First-principles data

Y6CSe3S2 (#12) by optB86b-vdW (remark: doubtful: it includes the strain energy of another functional's geometry) => enthalpy of formation -1.9 eV per atom
Co3Pt5 (P4/mmm) by hybrid DFT (HSE06) (remark: doubtful: it includes the strain energy of another functional's geometry) => enthalpy of formation -0.4 eV per atom
CuSnSb (copper tin antimonide) (#216) by DFT (PBEsol) => enthalpy of formation 0.0 eV per atom
PdPtGe (palladium platinum germanide) (#119) by DFT (LDA) (remark: doubtful: it includes the strain energy of another functional's geometry) => enthalpy of formation -0.3 eV per atom
BaCuGa2 intermetallic (#63) by DFT (r2SCAN) => enthalpy of formation -0.4 eV per atom
ScMo2In4 intermetallic (#139) by SCAN (remark: doubtful: it includes the strain energy of another functional's geometry) => enthalpy of formation -0.1 eV per atom
Fe2Ga3 intermetallic (#164) by DFT (r2SCAN) => enthalpy of formation -0.1 eV per atom
Ba2SrCl6 (P-62m) by DFT (PBEsol) => enthalpy of formation -2.6 eV per atom
Ga6As5Sb (Cm) by DFT (r2SCAN) => enthalpy of formation -0.3 eV per atom
Ta5Pd intermetallic (#65) by SevenNet-l3i5 (machine-learned potential) => enthalpy of formation -0.1 eV per atom
TaCoNiAl intermetallic (#216) by SOGGA (remark: doubtful: it includes the strain energy of another functional's geometry) => enthalpy of formation -0.4 eV per atom
ZrRhAs (zirconium rhodium arsenide) (#189) by DFT (r2SCAN) => enthalpy of formation -1.1 eV per atom
Na3Sr3Sb2Bi (#189) by MS1 (remark: doubtful: it includes the strain energy of another functional's geometry) => enthalpy of formation -0.8 eV per atom
Sc6As2Se3S (C2) by BEEF-vdW => enthalpy of formation -1.6 eV per atom
Ge2Sn4S4TeSe (#8) by OFR2 (remark: doubtful: it includes the strain energy of another functional's geometry) => enthalpy of formation -0.3 eV per atom
L10 VRh by SevenNet-0 (machine-learned potential) => enthalpy of formation -0.4 eV per atom
Cs2AgBiI5Br (#107) by DFT (r2SCAN) => enthalpy of formation -1.2 eV per atom
Ge5SiC (#44) by hybrid DFT (HSE06) => enthalpy of formation 0.4 eV per atom
AuIn intermetallic (#63) by OFR2 (remark: doubtful: it includes the strain energy of another functional's geometry) => enthalpy of formation -0.3 eV per atom; vs experimental value: AuIn (phase not stated): formation enthalpy = -10.8 kcal/mol (298.15 K)
Zr3CuP (zirconium copper phosphide) (#63) by hybrid DFT (HSE06) => enthalpy of formation -0.7 eV per atom
ScCuSe2 (scandium copper selenide) (#10) by MS1 (remark: doubtful: it includes the strain energy of another functional's geometry) => enthalpy of formation -1.1 eV per atom
Cu3SbTe4 (Pmn21) by DFT (PBEsol) => enthalpy of formation 0.0 eV per atom
Sc4Au3In intermetallic (#166) by SOGGA (remark: doubtful: it includes the strain energy of another functional's geometry) => enthalpy of formation -0.7 eV per atom
Sc4Y4As4Bi3Sb (R3m) by r2SCAN+SOC (remark: doubtful: it includes the strain energy of another functional's geometry) => enthalpy of formation -1.4 eV per atom
BaGeP2 (#122) by MACE-MPA-0 (machine-learned potential) => enthalpy of formation -0.6 eV per atom
BaRh2In5 intermetallic (#71) by hybrid DFT (HSE06) (remark: doubtful: it includes the strain energy of another functional's geometry) => enthalpy of formation -0.6 eV per atom
Ti2TaSi6 (titanium tantalum silicide) (#21) by OFR2 (remark: doubtful: it includes the strain energy of another functional's geometry) => enthalpy of formation -0.5 eV per atom
Si5GeC2Sn2 (#8) by DFT (PBEsol) => enthalpy of formation 0.2 eV per atom
InCrS3 (indium chromium sulfide) (#36), two-dimensional (2D) nanosheet, number of layers: 1 by r2SCAN+rVV10 => enthalpy of formation -0.9 eV per atom
Cs2UI4Br2 (#139) by DFT (PBEsol) => enthalpy of formation -1.5 eV per atom
Sr2Sb2O2S3 (C2/m) by BLYP (remark: doubtful: it includes the strain energy of another functional's geometry) => enthalpy of formation -1.6 eV per atom
Zr2RuOsFe2Sn2 (#111) by DFT (r2SCAN) => enthalpy of formation -0.2 eV per atom